Task: estimate the r²SCAN+rVV10 result for the band of the antisymmetric Hf-O stretch of O bonded to two Hf and Mo (mixed with the skeletal bend at Mo bonded to Cl and five O; skeletal bend at Hf bonded to seven O; one mode per cell) at the reacting site before the step O-H* + O-MoO2Cl* → (O)2MoO2* + HCl (earlier: MoO2Cl2 binds at O-H and loses Cl as HCl) on hydroxylated (001) face of monoclinic-phase HfO2 with bridge-bonded OH at an areal density of 7.6 nm⁻² (A_cell = 1.1 nm²) (remark: not checked against measurements; less sure, as it couples to atoms that were held).
Answer: absolute IR intensity A per cell (E-field perpendicular to the surface) 58 km/mol

Q: What does r²SCAN+rVV10 give for a neutral Mg atom on Ga's site in clean GaAs(001)-c(4×4)β (1.28 nm² cell)?
A: The average Mg–host bond length for Mg in the third atomic layer is 2.58 Å, the mean Mg-host bond length, fifth atomic layer is 2.54 Å, the mean length of the Mg atom's bonds to the host (in the seventh atomic layer) is 2.55 Å and the mean host–Mg bond length for substitutional Mg in the ninth atomic layer is 2.54 Å.

Q: What does HSE06 give for a pair made of a silicon antisite on the carbon site and a vanadium dopant on a silicon site in 4H-SiC (space group P6_3mc, no. 186) (4H polytype, charge +2, spin 1/2, on the hexagonal site of C and the hexagonal site of Si, about Cs symmetry, nucleus: Si with 3 C at 1.77 to 1.92 Å and 1 V at 2.17 Å, 2.17 Å from the atom with the most spin, mean of 3 alike)?
A: The spin density integrated over the atom's Voronoi cell is -0.007 electrons, the local s-channel spin population (PAW-sphere projection) is -0.005 electrons, the integrated p spin density inside the atomic PAW sphere is -0.013 electrons and the d contribution to the site's PAW-sphere spin magnetisation is 0.006 electrons.

Q: What does PBEsol on r²SCAN+rVV10 geometries give for a free-standing (111) slab of polar orthorhombic (Pca21) Hf0.5Zr0.5O2 with 6 cation layers (polar axis c, Hf and Zr in alternate planes, with 1 × (OH⁻ added on the positive face and H⁺ added on the negative face), doped with 2 La for Hf and 1 O vacancy per 45 Å² cell, dopants in the outermost cation layer at the polarization's negative face) (remark: not checked against measurements)?
A: The solution energy (hexagonal La2O3 consumed, monoclinic HfO2 formed) is -0.742 eV per La.

Q: What does r2SCAN give for a vacant O site near the interface of orthorhombic-phase Hf0.5Zr0.5O2(100) on amorphous Al2O3 (5.9 Å into the orthorhombic Hf0.5Zr0.5O2 from interface 1, at a site bonded to 1 Hf + 2 Zr, Fermi level at the VBM of orthorhombic Hf0.5Zr0.5O2, against O2 molecules) (remark: one site in one model; not checked against measurements)?
A: The defect formation energy E_f for q = +1 is 3.25 eV, the defect formation energy E_f for q = 0 is 6.62 eV, the defect formation energy E_f for q = -1 is 10.86 eV and the defect formation energy E_f for q = -2 is 15.07 eV.

Task: estimate the harmonic transition-state theory on RPBE//rev-vdW-DF2 result for the reaction TiCpCl3* → Ti(cyclo[CCHCHCHCH])Cl3* + H* on Al-terminated γ-TiAl(110) precovered with 5.8 C2H5 per nm² (1.37 nm² cell) (remark: the surface itself rearranges; may include a further rebuilding of the surface; may be too fast, as any rise to the separated fragments isn't counted).
Answer: log10 of the reactive sticking coefficient at 300 °C, neglecting site blocking by the layer -45.7

Task: estimate the r²SCAN+rVV10 with HSE06 band edges result for interstitial Mn in In4AsP3 (space group P-43m) (an ordered alloy, with the pure elements as reservoirs) (remark: a lower state may be missing; not checked against measurements).
Answer: defect formation enthalpy with the Fermi energy at midgap 0.42 eV and stable charge state q at midgap E_F 2 e

Q: What does r²SCAN-D4//ωB97X-D3(BJ) give for the reactant complex of the gas-phase protolysis Hf(N(CH3)2)4 + H2O2 → Hf(N(CH3)2)3(OOH) + HN(CH3)2 (singlet) (remark: not checked against measurements)?
A: The enthalpy change from the free reactants at 298 K is -55.3 kJ mol⁻¹.

Q: What does DD-r²SCAN give for the point defect Hg_Al in α-Al2O3 (net spin moment: 0 μB for charge -1, 1 μB for charge -2)?
A: The generalised configuration coordinate offset ΔQ between the -1 and -2 charge states is 2.17 amu^½ Å and the largest atom displacement on changing charge state, -1/-2 is 0.13 Å.

Task: estimate the TASK on r²SCAN geometries result for heavily doped InP (F-43m) with 3.12% substitution of In by Hg ([Hg] = 6.1×10²⁰ cm⁻³) (periodic impurity array (q = 0), undoped r2SCAN+rVV10 latt. params., w/o SOC) (remark: not checked against measurements).
Answer: penetration of the Fermi level into the valence band 0.168 eV and height of the conduction-band minimum (CBM) above the Fermi energy 1.887 eV

Task: estimate the HSE06 ΔSCF on r²SCAN+rVV10 geometries result for a Cl atom (bonded to 3 Y of the surface) of reacted HCl (split into Cl (on Y) and H (on O)) on bare bixbyite Y2O3(111) (coverage 0.52 per nm²) (remark: not checked against measurements; other products may be lower).
Answer: ΔBE(Cl 2p3/2) vs. Cl bonded to H in HCl(g) -4.03 eV

Q: What does LAK on r²SCAN geometries give for an O atom (bonded to 2 Ga and 1 Zn; 3.13 Å from the defect) at interstitial H (charge -1; as H on metal; nearest metals Zn at 1.6 Å, Zn at 2.0 Å, Zn at 2.7 Å, Zn at 2.9 Å and Zn at 3.0 Å) in a-GaZnO (Ga:Zn = 1:2) (remark: such values missed their lab check; a learned potential made the glass; usually not the lowest form at this charge; includes a lasting rearrangement of the glass)?
A: The ¹⁷O C_Q is 4.65 MHz.

Q: What does r2SCAN give for O interstitial in low-density amorphous InGaZnO4 (5.53 g/cm³) (at a site where it rests at charge 0 as a peroxide ion, with O bonded to Zn at 2.00 Å, Ga at 2.05 Å, In at 2.38 Å, and O bonded to Zn at 1.97 Å, Zn at 2.11 Å) (remark: a learned potential made the glass; not checked against measurements, and a related check on crystals missed; a single hole may be bound too weakly; one site in one model; includes a lasting rearrangement of the glass)?
A: The effective correlation energy U is 0.75 eV.

Task: estimate the r²SCAN+rVV10//rev-vdW-DF2 result for decomposition of adsorbed CH2CCHC to adsorbed CH2C and adsorbed CHC on Ir(111) with 3.9 preadsorbed O atoms per nm² (lateral cell area: 1.03 nm²) (remark: the same calculation in rev-vdW-DF2 missed its lab check on clean surfaces' barriers).
Answer: reaction barrier measured from the adsorbed reactant 1.48 eV, activation energy of the reverse reaction from the separately adsorbed products 1.03 eV and E_TS(covered) − E_TS(clean), both relative to the gas phase 0.34 eV

Task: estimate the PBEsol ΔSCF on HSE06+D3(BJ) geometries result for an O atom (bonded to 2 Si at 1.62 to 1.65 Å with an angle of 119°; 2.7 Å from the defect's centre; 6.0 Å into the amorphous SiO2 from the other interface) at an O vacancy (charge 0; 7.6 Å into the amorphous SiO2 from the interface) in a stack of monolayer MoS2 capped with amorphous SiO2 (remark: atoms' shifts narrowly missed their lab check; one small model of the interface).
Answer: ΔBE(O 1s) vs. the interior mean of defect-free amorphous SiO2 -0.25 eV, initial-state contribution to the O 1s core-level shift relative to the mean line position inside defect-free amorphous SiO2 -0.04 eV and final-state shift ΔE_FS(O 1s) vs. the mean line inside a-SiO2 without the defect -0.21 eV

Q: What does r2SCAN give for Nb diffusion along the Σ7 (321)[-111] symmetric tilt grain boundary in bcc Mo (remark: this method missed its lab check)?
A: The E(substitutional Nb) − E(most stable Nb state there) is 0.00 eV, the energy of the Nb–vacancy complex on Mo sites above the most stable Nb configuration there is 1.45 eV and the interstitial or interstitialcy Nb defect energy, with the most stable Nb state there as zero is 1.69 eV.

Task: estimate the r²SCAN ΔSCF on r²SCAN+rVV10 geometries result for an Al atom (bonded to 3 C, and to N of the surface) of intact adsorbed AlEt3 on AlN(0001) surface with 3/4 of the topmost Al atoms terminated by NH2 and the remaining 1/4 by NH3 (surface coverage 1.00 nm⁻²) (remark: its lab check passed, but had no case like this; the slab has an unscreened polarization field; the slab's own field lowers the top's lines by roughly 0.55 eV against the substrate's; its calibration, in a metal, may not carry over).
Answer: BE(Al 2p3/2) relative to E_vac of the surface prior to adsorption (single-line experimental calibration) 76.12 eV

Q: What does r²SCAN+rVV10 give for In adsorbed on free-standing monolayer 1T-ZrSe2 (remark: a shallow level, mostly set by the cell's size; depends on the cell's size; such values missed their lab check)?
A: The (+/0) thermodynamic transition level above the valence band edge is 0.67 eV, the donor ionization energy (+/0) is 0.18 eV and the absolute (+1/0) transition level (vacuum level = 0) is -5.32 eV.

Q: What does DD-PBE0 on HSE06 geometries give for a nearest-neighbor Ge_Si–Na_i pair in low quartz (SiO2) (charge 0, spin 1/2, about C1 symmetry, nucleus: O with 1 Si at 1.59 Å and 1 Ge at 1.82 Å, 1.82 Å from the atom with the most spin) (remark: this charge is never the stable one)?
A: The ¹⁷O hyperfine coupling (A_xx + A_yy + A_zz)/3 is -134 MHz, the ¹⁷O dipolar hyperfine coupling T (A∥ = a_iso + 2T) is -27.4 MHz and the spin density integrated over the atom's Voronoi cell is 0.164 electrons.

Q: What does HSE06 give for P_In near the pseudomorphic In0.5Ga0.5As/InP(001) heterointerface (InP side of interface 1, depth 6.8 Å, 4 P first neighbours) (remark: one site in one model; this method missed its lab check; includes rebonding)?
A: The vertical charge transition level above the In0.5Ga0.5As VBM (charge +2 → +1) is 0.75 eV, the E_relax after vertical transition (+2 → +1) is 0.28 eV, the vertical charge transition level above the In0.5Ga0.5As VBM (charge +1 → +2) is -0.02 eV, the E_relax after vertical transition (+1 → +2) is 0.49 eV and the mass-weighted structural difference between the equilibrium geometries in charge states +2 and +1 is 4.1 amu^½ Å.

Task: estimate the r2SCAN result for Mn-doped Si3Ge (P-4m2, 6.25% of Ge sites substituted, 7.5×10²⁰ cm⁻³) (ordered-alloy model without spin-orbit coupling, periodic arrangement of neutral dopant atoms, undoped bulk r2SCAN cell dimensions) (remark: not checked against measurements; one dopant per cell can't show mixed charge states).
Answer: free carriers per dopant in the host bands 0.00

Q: What does r²SCAN with semicore states give for an O atom (bonded to 2 Ga and 1 Zn at 1.81 to 1.89 Å) in a-GaZnO (Ga:Zn = 1:1) (defect-free quenched configuration #3) (remark: such values missed their lab check; a learned potential made the glass)?
A: The ¹⁷O C_Q is 5.20 MHz.

Q: What does HSE06 on r²SCAN geometries give for an O atom (bonded to 2 Ga and 1 Zn; 3.60 Å from the defect) at an O vacancy (charge +2; the missing O was bonded to 2 Ga; nearest metals Ga at 1.6 Å, Ga at 2.7 Å, Zn at 2.8 Å, Ga at 3.1 Å and In at 3.5 Å) in amorphous In-Ga-Zn-O (In:Ga:Zn = 1:3:2) (remark: such values missed their lab check; a learned potential made the glass; includes a lasting rearrangement of the glass)?
A: The ¹⁷O C_Q is 4.67 MHz.

Task: estimate the B3LYP-D4/C-PCM with no outer waters result for aqueous [TiF(OH)3(H2O)2]⁻ (distorted octahedral, doublet).
Answer: highest harmonic frequency 3842 cm⁻¹